DFT results

Within r²SCAN, Co2BaGeAs (space group I4mm) is found to have a main component Vzz of the EFG tensor at Ba of -9.73 ×10²¹ V/m², a quadrupole asymmetry parameter for barium of 0.13, a size of the Ba NMR quadrupolar coupling CQ of 55.5 MHz, a frequency of the uppermost Ba NQR line of 27.8 MHz, a main component Vzz of the EFG tensor at Co of -1.66 ×10²¹ V/m² and a quadrupole asymmetry parameter for cobalt of 0.64.
Within r²SCAN, o-zirconium ruthenium phosphide is found to have an interband ε2 at 3 eV of 16 and an interband ε2 at 5 eV of 12.